DFT results

AlN(0001) with a 3:4 ratio of adsorbed F to top-layer Al, surface Al atom (bonded to 3 N, and to C of the adsorbate; 1.6 Å below the adsorbate-free surface's top heavy atom) beside reacted GaMe3 (split into C2H6Ga (on Al and F) and CH3 (on Al)), coverage 1.00 per nm²
functional: HSE06 ΔSCF on r2SCAN+rVV10 geometries
remark: its lab check passed, but had no case like this; the slab has an unscreened polarization field; the slab's own field lowers the top's lines by roughly 0.55 eV against the substrate's; its calibration, in a metal, may not carry over; other products may be lower
Al 2p3/2 core ionization energy (relative to the vacuum level of the surface with no adsorbate, calibrated using one experimental peak): 79.12 eV

bare α-Al2O3(0001), surface Al atom (bonded to 3 O, and to O of the adsorbate; 0.3 Å above the adsorbate-free surface's top heavy atom) beside intact adsorbed WOCl4, coverage 0.73 per nm²
functional: HSE06 ΔSCF on r2SCAN+rVV10 geometries
remark: its lab check passed, but had no case like this; partly dissociated, with a bond stretched by over 18%; its calibration, in a metal, may not carry over; at best metastable, as a reacted form is lower; a bond of the surface opens
Al 2p3/2 core ionization energy (relative to the vacuum level of the surface with no adsorbate, calibrated using one experimental peak): 78.74 eV